{"compound": "trigonal Hf4MoSe8Te2", "space_group": "P3m1, #156", "method": "MN15-L", "DOS near EF (about ±0.4 eV) [states/eV per atom]": 0.334}
{"compound": "tetragonal Mn2Ir2Co2GaSi", "space_group": "P-4m2, #115", "method": "PBEsol", "polycrystalline transverse sound velocity [km s⁻¹]": 2.706, "Debye temperature from elastic constants [K]": 391.6}
{"compound": "monoclinic Al3P2As", "space_group": "C2/m, #12", "system": "C2/m atomic arrangement", "method": "PET-MAD-S 1.6 (machine-learned potential)", "heat of formation [eV per atom]": -0.35}
{"compound": "orthorhombic HfTi2Cu4Si4", "space_group": "Imm2, #44", "system": "biaxially strained by -0.5% in the (010) plane", "method": "PBEsol", "DOS near EF (about ±0.4 eV) [states/eV per atom]": 0.511, "energy relative to the unstrained structure [meV atom⁻¹]": 0.866, "⟨σ∥⟩ (tension positive) [GPa]": -1.477}